DFT results

Compound  Symmetry  System  Method  Remark  Nearest-neighbour Ga–N distance, charge state 0 [angstrom]  Δr(Ga) from the lattice site, q = 0 [angstrom]  Nearest-neighbour Ga–N distance, charge state -1 [angstrom]  Δr(Ga) from the lattice site, q = -1 [angstrom]  Nearest-neighbour Ga–N distance, charge state -3 [angstrom]  Δr(Ga) from the lattice site, q = -3 [angstrom]
silicon carbodiimide nitride  Aea2  Ga_C center  DD-RSH-CAM  this charge state isn't settled  1.67  0.09  1.68  0.09  1.78  1.12